DFT results

F interstitial in amorphous In-Ga-O (In:Ga = 1:1), charge -1, as a fluoride ion, with F bonded to Ga at 2.02 Å, Ga at 2.06 Å, In at 2.40 Å; r2SCAN (remark: a learned potential made the glass); highest harmonic vibrational frequency of the defect atoms (host fixed) 378 cm⁻¹; Bader charge on that F atom -0.80 e
F_O in amorphous In-Ga-Zn-O (In:Ga:Zn = 2:1:2), charge -1, as a fluoride ion, with two electrons trapped near it, with F bonded to Ga at 2.10 Å, In at 2.20 Å, In at 2.26 Å; r2SCAN (remark: a learned potential made the glass; in a larger cell the conduction band may take its electrons); highest harmonic vibrational frequency of the defect atoms (host fixed) 369 cm⁻¹; Bader charge on that F atom -0.81 e